| crystal | space group | system | method | volume [Å³/atom] |
|---|---|---|---|---|
| K₂CdHgCl₆ | P4/mmm, #123 | external pressure of 1.5 GPa | PBEsol | 27.0 |